First-principles data

Crystal  Symmetry  Case  Theory  Result
InSiTe$_3$  P-31m  -  HSE06+D3(BJ)  calculated largest energy gap near the Fermi level 0.969 eV; calculated energy separation between the highest filled and lowest empty states 0.969 eV
ordered In$_{0.4}$Ga$_{0.4}$Al$_{0.2}$As  I-4m2  Zn$_{\mathrm{In}}$ defect, 1/6 substitution  HSE06 hybrid DFT  calculated largest energy gap near the Fermi level 1.052 eV; calculated energy separation between the highest filled and lowest empty states 0.000 eV
CuPdMgO$_4$  Imma  -  HISS  calculated largest energy gap near the Fermi level 2.558 eV; calculated energy separation between the highest filled and lowest empty states 2.558 eV; maximum local spin moment 0.783 μ_B
In2Al2P3As  Fmm2  neutral Al-on-In antisite, 32-atom cell  HSE06 hybrid DFT  calculated largest energy gap near the Fermi level 2.048 eV; calculated energy separation between the highest filled and lowest empty states 2.048 eV